At the MACE-MPA-0 (machine-learned potential) level, Ba2ScO4 (No. 139) shows a V/N of 17.0 A^3/atom.
At the HISS level, MnFeNiGa (No. 216) (remark: doubtful) shows a V/N of 13.1 A^3/atom.
According to r2SCAN meta-GGA, AgAsSe (No. 62) has a V/N of 25.6 A^3/atom.
According to r2SCAN meta-GGA, SrIr (No. 62) has a V/N of 27.9 A^3/atom.
At the MACE-MPA-0 (machine-learned potential) level, Ta2Ti3Pt3 (No. 65) shows a V/N of 16.2 A^3/atom.
According to DFT (PBEsol), VGe2O6 (C2/c) has a V/N of 12.5 A^3/atom.
According to DFT (PBEsol), MgAg3Ga3 (No. 166) has a V/N of 18.4 A^3/atom.
According to SCAN+rVV10, Sc6Te3S2 (No. 5) has a V/N of 23.2 A^3/atom.
According to PET-MAD-S 1.6 (machine-learned potential), Na2AgCl3 (No. 71) has a V/N of 22.0 A^3/atom.
According to r²SCAN+rVV10, Mo6C5 (No. 12) has a V/N of 11.2 A^3/atom.
According to PET-OMat-S (machine-learned potential), ordered In0.1Ga0.5Al0.4P0.6Sb0.4 (No. 8) has a V/N of 24.9 A^3/atom.
At the SevenNet-l3i5 (machine-learned potential) level, BaAgAlSn2 (No. 5) shows a V/N of 27.6 A^3/atom.
At the rev-vdW-DF2 level, Hf5ZrS2Se10 (P1) shows a V/N of 24.5 A^3/atom.
According to HISS, ordered InGaSn0.5Ge0.5Te3 (No. 38) has a V/N of 28.6 A^3/atom.
According to r2SCAN meta-GGA, CsCu3SSe (No. 8) has a V/N of 28.4 A^3/atom.
According to DFT (PBEsol), ordered LaSe0.8S0.2 (No. 139) has a V/N of 26.7 A^3/atom.